Computed values

PBEsol+D4 gives ceria (CeO₂) [Fm-3m] (+3% shear strain between [001] and [110]) a calculated band gap E_g of 2.00 eV. In the lab, unstrained CeO2 (Fm-3m) shows a band gap of 3.2 eV (approximate value). DFT (PBEsol) predicts that monoclinic Ca2 Se2 Sr1 Te1 [Cm] (remark: doubtful: it relaxed to a cell whose proportions differ from the given one's by over 8%) has a calculated band gap E_g of 1.61 eV. BEEF-vdW gives hexagonal Mo1 N6 Ti5 [P-62m] a calculated band gap E_g of 0.00 eV. HISS predicts that orthorhombic Bi1 Sb3 Ti2 [Fmm2] has a calculated band gap E_g of 0.00 eV. HSEsol predicts that orthorhombic Pb1 S2 Zn1 [Pmn2₁] has a calculated band gap E_g of 0.96 eV. hybrid DFT (HSE06) predicts that bromargyrite (AgBr) has a calculated band gap E_g of 2.05 eV. In experiments on it, the band gap is 2.8 eV. QSGW gives rock-salt MgSe [Fm-3m] (-3% biaxial strain in the (001) plane, other dimensions held) a calculated band gap E_g of 3.55 eV. Measurements on unstrained MgSe (zincblende, F-43m) find a band gap of 4.0 eV. TASK gives orthorhombic S1 Se2 Te1 Zn4 [Pmm2] a calculated band gap E_g of 2.50 eV. DFT (PBEsol) predicts that cubic Nb1 W3 [Fm-3m] has a calculated band gap E_g of 0.00 eV. HISS gives tetragonal Al2 Nb1 Pt1 [P4/mmm] (+0.75% uniaxial strain along [001]) a calculated band gap E_g of 0.00 eV. DD-r2SCANH gives rhombohedral Bi4 Ir4 S3 Se1 [R3] a calculated band gap E_g of 1.15 eV. vdW-DF-cx gives cubic Nb1 Rh1 Si1 [F-43m] a calculated band gap E_g of 0.47 eV. hybrid DFT (HSE06) gives orthorhombic Br1 Cl3 Pd1 Tl2 [Amm2] (+0.8% uniaxial strain along [001]) a calculated band gap E_g of 1.97 eV. DD-r2SCANH predicts that MgMoN2 [P63/mmc] (+3% biaxial strain in the (10-10) plane) has a calculated band gap E_g of 1.33 eV. DFT (r2SCAN) predicts that orthorhombic Co3 V2 [Immm] (at 12 GPa) has a calculated band gap E_g of 0.00 eV. rev-vdW-DF2 predicts that tetragonal Cd4 Te5 Zn1 [I-4m2] has a calculated band gap E_g of 0.51 eV. Measurements on Cd0.8Zn0.2Te (alloy, F-43m) find an optical gap of 1.57 eV (300 K, transmission cut-on energy, optical transmission). hybrid DFT (HSE06) gives tetragonal Al1 Ga2 N4 Sc1 [P-4m2] (-3% biaxial strain in the (110) plane, other dimensions held) a calculated band gap E_g of 3.82 eV. hybrid DFT (HSE06) gives cubic Al4 As1 Bi3 [P-43m] a calculated band gap E_g of 0.59 eV. HSE12s predicts that rhombohedral F6 Hg1 Na3 [R3] (at 12 GPa) (remark: doubtful: a missing or small moment may come from starting with too little spin, or none) has a calculated band gap E_g of 0.00 eV. optPBE-vdW gives monoclinic Mo1 S4 Sn1 [Cm] (on the lattice of SnMoSe4) a calculated band gap E_g of 0.00 eV. DFT (PBEsol) gives coesite (SiO₂) [C2/c] (+2.4% biaxial strain in the (100) plane) a calculated band gap E_g of 5.37 eV. In the lab, unstrained SiO2 (quartz, P3121) shows a band gap of 9.0 eV (approximate). r2SCANh predicts that trigonal H6 K2 Sn1 [P-3m1] has a calculated band gap E_g of 2.00 eV. hybrid DFT (HSE06) predicts that tetragonal Ag1 Ga1 Zn5 [P4/mmm] has a calculated band gap E_g of 0.00 eV. HSE12s gives TaPt2S3Se3 [P3m1] (-0.8% uniaxial strain along [1-100]) a calculated band gap E_g of 0.00 eV.